Compound & Symmetry & Case & Method & Principal component of A(¹⁴N) with the smallest absolute value [MHz] & Intermediate-magnitude principal value of the ¹⁴N hyperfine tensor [MHz] & ¹⁴N HFC tensor principal value of greatest magnitude [MHz] & Core polarisation term of the ¹⁴N isotropic HFCC [MHz] \\
\hline
β-silicon nitride & P6$_3$/m, no. 176 & Fe interstitial defect, charge -2, spin 1, about Cs symmetry, nucleus: N with 3 Si at 1.70 to 1.89 Å and 1 Fe at 2.37 Å, 2.37 Å from the atom with the most spin, mean of 2 alike & hybrid DFT (HSE06) & -0.32 & 0.45 & 4.21 & -0.37 \\